Computed values

compound	system	method	remark	result
α-quartz SiO2(0001) with a geminal silanol density of 9.7 nm⁻²	etch step (*O)SiF3 + MeOH(g) → *OH + SiF3(OCH3)(g) (MeOH breaking the last Si-O back bond; once the site has reacted with 1 HF), 1.44 nm² cell	r2SCAN+rVV10	charges from the smooth valence density	Bader charge of the reacting Si atom at the transition state 3.29 e; Bader charge of the reacting H atom at the transition state 0.65 e
amorphous Si3N4 with 4.3 NH2 and 4.3 NH per nm²	reaction Mo(CO)6 → MoC6O6(NH2)* (in which the surface's Si-N bond parts, with what it took from the surface in brackets) at a full inhibitor layer of benzenethiol (bound by PhSH + NH2* → C6H5S* + NH3; 3.4 per nm²), 1.16 nm² cell	r2SCAN+rVV10	one patch of a glass that a learned potential made; the slab has a lower form	Bader charge of the reacting Si atom at the transition state 3.16 e; Bader charge of the reacting N atom at the transition state -1.66 e; Bader charge of the reacting C atom at the transition state 0.92 e; Bader charge of the reacting O atom at the transition state -1.29 e